{"compound": "melt-quenched amorphous InGaZnO₄ (quench rate 270 K/ps)", "system": "Ga atom (with a share of the trapped electrons; neighbours O at 1.87, 1.93 and 2.06 Å; nearest metal In at 2.85 Å; 1.55 Å from the defect) at an O vacancy (charge 0; the missing O was bonded to 2 In, 1 Ga and 1 Zn; nearest metals Ga at 1.5 Å, Zn at 2.2 Å, In at 2.3 Å, In at 2.8 Å and Ga at 3.3 Å)", "method": "HSE06 on r2SCAN geometries", "remark": "such values missed their lab check; a learned potential made the glass", "⁷¹Ga QCC (C_Q) [MHz]": 24.3, "quadrupolar asymmetry": 0.15}
{"compound": "amorphous In-Ga-Zn oxide (In:Ga:Zn = 1:1:2)", "system": "Ga atom (bonded to 4 O; 2.21 Å from the defect) at interstitial H (charge -1; as H on metal; nearest metals Zn at 1.7 Å, Zn at 1.8 Å, Ga at 2.2 Å, Zn at 2.9 Å and Zn at 3.1 Å)", "method": "r2SCAN", "remark": "such values missed their lab check; a learned potential made the glass; usually not the lowest form at this charge; includes a lasting rearrangement of the glass; the sign means little, as η is near 1", "⁷¹Ga QCC (C_Q) [MHz]": -22.0, "quadrupolar asymmetry": 0.90}
{"compound": "a-InGaZnO (In:Ga:Zn = 1:3:2)", "system": "Ga atom (bonded to 5 O at 1.83 to 2.00 Å), defect-free, quenched sample 3", "method": "LAK on r2SCAN geometries", "remark": "such values missed their lab check; a learned potential made the glass", "⁷¹Ga QCC (C_Q) [MHz]": -11.5}
{"compound": "amorphous Ga₂O₃ (a-Ga₂O₃)", "system": "Ga atom (with a share of the trapped electrons; neighbours O at 1.87 and 1.94 Å; nearest metal Ga at 2.49 Å; 3.2 Å from the defect) at interstitial H (charge -1; as a hydroxyl; nearest metals Ga at 2.4 Å, Ga at 2.4 Å, Ga at 2.8 Å, Ga at 3.2 Å and Ga at 3.4 Å)", "method": "HSE06 on r2SCAN geometries", "remark": "such values missed their lab check; a learned potential made the glass; metals trap two of the electrons, and in HSE06 such forms are almost never as stable as charge +1; includes a lasting rearrangement of the glass", "⁷¹Ga QCC (C_Q) [MHz]": 47.7, "quadrupolar asymmetry": 0.89}
{"compound": "a-InGaZnO (In:Ga:Zn = 2:1:1)", "system": "Ga atom (bonded to 4 O; 3.95 Å from the defect) at an O vacancy (charge 0; the missing O was bonded to 2 In and 2 Zn; nearest metals Zn at 1.6 Å, In at 1.9 Å, In at 2.2 Å, Zn at 2.4 Å and In at 3.5 Å)", "method": "LAK on r2SCAN geometries", "remark": "such values missed their lab check; a learned potential made the glass; the sign means little, as η is near 1", "⁷¹Ga QCC (C_Q) [MHz]": 17.6}
{"compound": "a-InGaZnO (In:Ga:Zn = 1:2:1)", "system": "Ga atom (bonded to 4 O; 3.52 Å from the defect) at an O vacancy holding one H (charge +1; as H on metal; the missing O was bonded to 1 In, 1 Ga and 1 Zn; nearest metals Ga at 1.7 Å, Zn at 1.9 Å, In at 2.9 Å, Zn at 3.5 Å and Ga at 3.5 Å)", "method": "HSE06 on r2SCAN geometries", "remark": "such values missed their lab check; a learned potential made the glass; includes a lasting rearrangement of the glass", "⁷¹Ga QCC (C_Q) [MHz]": 8.1}
{"compound": "a-InGaZnO (In:Ga:Zn = 1:3:6)", "system": "Ga atom (bonded to 4 O at 1.81 to 1.93 Å), defect-free, quenched sample 3", "method": "HSE06 on r2SCAN geometries", "remark": "such values missed their lab check; a learned potential made the glass", "⁷¹Ga QCC (C_Q) [MHz]": 24.2}
{"compound": "amorphous In-Ga-Zn oxide (In:Ga:Zn = 2:1:2)", "system": "Ga atom (bonded to 5 O at 1.84 to 2.09 Å), defect-free, quenched sample 4", "method": "HSE06 on r2SCAN geometries", "remark": "such values missed their lab check; a learned potential made the glass", "⁷¹Ga QCC (C_Q) [MHz]": -21.1}